Crystal; Space group; System; Method; Remark; Result
LaRu₂SiAs; I4mm; +0.5% biaxial strain in the (001) plane; HSE; -; calculated E_g 0.0 eV
KTiO₃; C2/m; -; GGA-PBEsol; -; "Hill shear modulus 52.14 GPa; E_Hill 135.2 GPa; VRH Poisson's ratio 0.296; longitudinal wave velocity of the polycrystalline aggregate 6.996 km s⁻¹; transverse wave speed c_T in a polycrystalline solid 3.763 km s⁻¹"
CaZn₃W₄O₁₆; P2; -; r²SCAN; -; enthalpy of formation -2.3 eV per atom
TaNb5In2; I4/mmm; -; GGA-PBEsol; -; "stiffness matrix element C33 199.4 GPa; stiffness matrix element C44 77.26 GPa; VRH Poisson's ratio 0.317; longitudinal wave velocity of the polycrystalline aggregate 4.982 km s⁻¹; transverse wave speed c_T in a polycrystalline solid 2.579 km s⁻¹; Debye temperature (elastic) 325.8 K"
Mg₃ZnSe₄; P4̄3m; -; GLLB-SC; -; hole effective mass (harmonic mean over directions) 0.531 m_e
InAl₅As₃Bi₃; P3m1; on the lattice of InAl5As3Sb3; HSE; -; calculated E_g 0.4 eV
Ta₄Al₃GaB₄; Cm; -; MACE-MPA-0 (machine-learned potential); -; bulk modulus B 213 GPa
CaLa2Ir; R-3m; -; GGA-PBEsol; without LO-TO splitting; top zone-centre optical mode 136 cm^-1
Nb₄CuSn; I422; on the lattice of Nb4CuGa; GGA-PBEsol; -; min. optical phonon freq. at Γ (imag. as negative) 99.42 cm^-1
MgZn₄Se₃Te₂; Cm; +2% biaxial strain in the (001) plane; r²SCAN; without LO-TO splitting; top zone-centre optical mode 285 cm^-1
Ba₂RuRhPb₂; P4̄m2; -; r²SCAN; -; min. optical phonon freq. at Γ (imag. as negative) 53.83 cm^-1
Ta₄CN₃; Pm; -; r²SCAN; -; V/N 12 Å3/atom
Al₃PAs₂; Cmc2₁; -; PET-OMat-S (machine-learned potential); -; bulk modulus B 71 GPa
KRb4CuO2Se; P4/mmm; -; GGA-PBEsol; -; V/N 30 Å3/atom
La₂YInN; P4/mmm; -; HSE; doubtful: it includes the strain energy of another functional's geometry; energy of mixing ΔE_mix (reference states: La₃InN and Y₃InN, both in space group Pm3̄m) 28.39 meV/atom
LaAuSi; P6₃mc; -; MACE-MPA-0 (machine-learned potential); doubtful; bulk modulus B 67 GPa
cadmium gallium telluride (CdGa₂Te₄); R3̄m; -; HSE06+D3(BJ); doubtful; calculated lowest direct band-gap energy E_dir 0.423 eV
GeSi₃; P4̄m2; -0.75% biaxial strain in the (001) plane; HSE; -; calculated lowest direct band-gap energy E_dir 1.274 eV
Ga₄As₃Bi; Amm2; -; r²SCAN; -; min. optical phonon freq. at Γ (imag. as negative) 36.10 cm^-1
SrCaAg2Ga2; P-3m1; -; r2SCAN+SOC; -; near-Fermi-level density of states (DOS, window half-width ≈ 0.2 eV) 0.615 states/eV per atom
SnGe; P6̄m2; -; AM05; -; near-Fermi-level density of states (DOS, window half-width ≈ 0.4 eV) 0.093 states/eV per atom
YNiB₂; Amm2; +2.25% uniaxial strain along [100]; r²SCAN; -; V/N 14 Å3/atom
Al4PAsSb2; R3m; +1.2% shear strain between [1-100] and [11-20]; r²SCAN; -; "E_strained − E_unstrained 0.475 meV/atom; shear stress τ 0.499 GPa"
Pd₂Cu₃In; P6̄2m; -; GGA-PBEsol; without LO-TO splitting; top zone-centre optical mode 233 cm^-1
ZrCu₂Ge₂; I4/mmm; -; LDA; -; min. optical phonon freq. at Γ (imag. as negative) 84.19 cm^-1
La₂TiInO₆; R3̄; -; MS-PBEl; -; "hole effective mass (harmonic mean over directions) 5.513 m_e; highest spin moment of any atom 0.790 μ_B"
HgTe; F-43m; -4.5% biaxial strain in the (001) plane; Stillinger-Weber (force field); -; "E_strained − E_unstrained 21.81 meV/atom; direction-averaged in-plane stress σ_ip (positive for tension) -2.291 GPa"
SnGe₃Se₂Te₂; Cm; -; HSE; -; enthalpy of formation -0.2 eV per atom
LaYGe₂; Amm2; -; LAK; -; V/N 26 Å3/atom
Ti₂GeSi₃; P4/nmm; -; r²SCAN; -; near-Fermi-level density of states (DOS, window half-width ≈ 0.4 eV) 0.718 states/eV per atom
YHfAg₄; Cmmm; -; HSE; -; near-Fermi-level density of states (DOS, window half-width ≈ 0.2 eV) 0.227 states/eV per atom
PbSi₆C₇; R3m; -; HSE; -; calculated lowest direct band-gap energy E_dir 1.759 eV